Computed values

- InGa3Se2S2 in P3m1: HSEsol calculated smallest direct gap 1.721 eV
- orthorhombic cesium gold aluminum chloride Cs2AuAlCl6 in Pmn21, P = 4 GPa: PBE calculated smallest direct gap 2.068 eV
- monoclinic titanium tin platinum selenide TiSnPtSe6 in Cm: LDA (remark: doubtful: the gap is so narrow that the bands may be crossed or inverted) calculated smallest direct gap 0.167 eV
- beta-trilithium phosphate: HSE06@PBE calculated smallest direct gap 7.800 eV [observed: Li3PO4 (γ, Pnma): band gap 8.0 eV (single crystal)]
- rhombohedral scandium bismuth aluminum oxide ScBiAl2O6 in R32: HSE06 calculated smallest direct gap 3.589 eV
- Bi2Sb4Se6Te3, sheet, -2.4% biaxial strain in its plane: HSE06@PBE calculated smallest direct gap 1.629 eV
- monoclinic PtP2SnSe6 in C2, +1% uniaxial deformation along [001]: GW (G0W0 from PBE) calculated smallest direct gap 1.340 eV
- orthorhombic silver lithium tantalum oxide AgLiTa2O6 in Cmmm, in the NaLiTa2O6 lattice: HSE06@PBE calculated smallest direct gap 3.534 eV